Simulation summary

ScInS3 (P21/m), +1.5% uniaxial strain along [010]
functional: HSE06+D3
remark: without LO-TO splitting
highest-frequency Γ mode without LO–TO splitting: 384 1/cm

Hf2TiSe5S (Cm)
functional: rev-vdW-DF2
remark: doubtful: the gap is so narrow that the bands may be crossed or inverted
calculated band gap: 0.11 eV

antifluorite Li₂O, +4.5% uniaxial strain along [001], other dimensions held
functional: PBEsol
strain energy: 10.16 meV/atom
σ (uniaxial, tension positive): 8.865 GPa

CuSiSO₂ (Pmc2₁, no. 26)
functional: r2SCAN+D3(BJ)
lowest zone-center optical phonon frequency (negative if imaginary): 60.82 1/cm

Li₂CdThTe₄ (P2/m, no. 10)
functional: PBEsol
volume: 27.8 Å³ per atom

RbSnH₂ (C2, no. 5)
functional: LDA
E_form: -0.16 eV per atom

H₂MgO₂ (Cm, no. 8)
functional: DD-r2SCANH
calculated band gap: 9.05 eV

MnGaGe (P4/nmm)
functional: r2SCAN
volume: 15.8 Å³ per atom

InGa3Te3S (P3m1)
functional: SCAN+rVV10
directional harmonic mean hole mass ⟨1/m_h*⟩⁻¹: 0.239 m₀

MoPAs (Cmc2₁, no. 36), -0.75% biaxial strain in the (001) plane
functional: BEEF-vdW
calculated band gap: 0.00 eV

NbMo4Pt2Rh (P-4m2)
functional: vdW-DF-cx
DOS within ~0.2 eV of E_F: 0.685 states/eV per atom

CaPtAu₂ (P4/mmm, no. 123)
functional: MACE-MPA-0 (machine-learned potential)
remark: without LO-TO splitting
highest-frequency Γ mode without LO–TO splitting: 220 1/cm

Ga2SeS2 (Imm2)
functional: r2SCAN
theoretical density: 4.092 g/cc
mean nearest-neighbor separation: 2.326 Å

AgSn₂ (P6₃/mmc, no. 194)
functional: optB88-vdW
DOS within ~0.2 eV of E_F: 0.405 states/eV per atom

Lu2MnNi3Ge4 (C222)
functional: r2SCAN
remark: doubtful: a missing or small moment may come from starting with too little spin, or none
volume: 15.4 Å³ per atom

Cs₃Sc₂AlSb₃H₃ (R3, no. 146)
functional: HISS+SOC
calculated band gap: 2.37 eV